Calculated properties

Crystal	Space group	System	Theory	Remark	Result	experiment
Al1 Ba1 H1 Si1	P3m1	-1% biaxial strain in the (0001) plane	GW (G0W0 from PBE)	-	calculated smallest direct gap 1.577 eV	-
TiBiO<sub>3</sub> (titanium bismuth oxide)	Pm-3m	-	PBE	-	lattice constant a 3.966 Å; density 8.114 g/cm³; mean distance to the nearest neighbour 2.147 Å	-
CdSO4	Cmcm	-	MS2	-	calculated band gap 3.71 eV	-
InGa<sub>2</sub>Sb<sub>3</sub> (indium gallium antimonide)	P6<sub>3</sub>mc	-	PBEsol	-	density 5.599 g/cm³; mean distance to the nearest neighbour 2.682 Å; lattice constant a 4.411 Å; lattice constant c 21.81 Å; mean distance from the Sb site to its 4 nearest neighbours 2.711 Å	-
Pt-Fe-Ni compound PtFeNi<sub>2</sub>	Pmmm	-	MACE-MPA-0 (machine-learned potential)	not the ground state	bulk modulus 198 GPa	-
LiCdF<sub>3</sub> (lithium cadmium fluoride)	Pm-3m	-	BLYP	-	electron effective mass 0.49 m_e	-
SnGeO4	I41md	+3% biaxial strain in the (001) plane	PBEsol	doubtful	static dielectric constant 45.1	-
defect chalcopyrite zinc gallium selenide	-	+2% biaxial strain in the (001) plane	HSE06@PBE	-	calculated smallest direct gap 2.376 eV	unstrained ZnGa2Se4 (defect chalcopyrite, I-4): band gap 2.2 eV (298 K, approximate)
L12 GaNi<sub>3</sub>	-	-	AM05	-	density of states within about 0.2 eV of the Fermi level 0.967 states/eV per atom; mean Fermi velocity 2.321 10⁵ m/s; spin polarisation near the Fermi level -38.75 %; largest spin moment on one atom 0.263 μB	-
TiTaMo2	Pmmm	-	PET-OMAD-S (machine-learned potential)	-	volume 15.8 Å³/atom	-
lutetium niobate	Cmmm	-	PBE	-	electron effective mass 0.92 m_e	-
Ag1 Bi1 Cr1 Mo1 O8	I-4	-2% biaxial strain in the (110) plane	CHGNet 0.3.0 (machine-learned potential)	-	energy relative to the unstrained cell 2.949 meV/atom; mean in-plane stress, positive in tension -1.700 GPa	-
ZrPtS<sub>4</sub> (zirconium platinum sulfide)	P2/m	+0.75% biaxial strain in the (100) plane	rev-vdW-DF2	-	electron effective mass 0.43 m_e	-
Al1 Mg1 O5 P1	P2<sub>1</sub>/c	+3.38% shear strain between [010] and [001]	PBEsol	-	energy relative to the unstrained cell 1.998 meV/atom; shear stress 1.498 GPa	-
ordered GeS<sub>1.75</sub>Se<sub>0.25</sub>	P3m1	+3% biaxial strain in the (0001) plane	MACE-MPA-0+D3(BJ) (machine-learned potential)	-	volume 20.9 Å³/atom	-
S1 Se1 Sn1	-	2D slab	PBEsol	-	lattice constant a 3.725 Å; mean distance to the nearest neighbour 2.626 Å; height between the outermost atoms 3.062 Å	-
ordered Si<sub>0.125</sub>Ge<sub>0.875</sub>	Pmm2	-	PBE	-	density 4.745 g/cm³; mean distance to the nearest neighbour 2.463 Å; lattice constant a 4.042 Å; lattice constant b 13.30 Å; lattice constant c 6.984 Å; mean distance from the Si site to its 4 nearest neighbours 2.440 Å	-
ScAl3O6	R32	R32 order with 38% unlike pairs	PBEsol	-	density 3.963 g/cm³; mean distance to the nearest neighbour 1.888 Å; lattice constant a 4.919 Å; lattice constant c 26.62 Å	-
V2SiO2	-	sheet	RPBE	-	density of states within about 0.2 eV of the Fermi level 0.634 states/eV per atom; spin polarisation near the Fermi level 39.74 %; largest spin moment on one atom 1.472 μB	-
gallium niobate	P2<sub>1</sub>/c	on the lattice of AlNbO4	SCAN	-	calculated band gap 2.27 eV	-
B1 indium nitride	-	+1.6% biaxial strain in the (001) plane	LDA+SOC	doubtful	density of states within about 0.2 eV of the Fermi level 0.018 states/eV per atom	-
Cu2MgHfO4	P-3m1	on the lattice of Cu2CdHfO4	PBE	-	mean distance to the nearest neighbour 1.935 Å; mean distance from the Mg site to its 6 nearest neighbours 2.241 Å	-
diopside (calcium magnesium metasilicate)	-	-1% biaxial strain in the (001) plane	r2SCAN	-	longest distance from O to its first shell of neighbours 1.689 Å; strain normal to the (001) plane 0.432 %	-
ordered Ge<sub>1.5</sub>Si<sub>1.5</sub>N<sub>4</sub>	P-6	-	LDA	-	electron effective mass 0.37 m_e	-